Calculations on a shorted metal-ferroelectric-metal structure of Pca2_1 Hf0.5Zr0.5O2(001) with Ta-terminated TaN(111) as top and bottom electrodes (8 cation planes thick, ordered alloy, rock-salt TaN strained to fit the film, abrupt single-domain model, polarization counted from cubic fluorite, with 1 O added for each outermost cation at its top interface) with PBEsol with a finer k-mesh on r2SCAN+rVV10 geometries (remark: not checked against measurements; an electrode reconstructed) yield an energy difference between the polarities (polarized up minus down) of 0.39 J/m².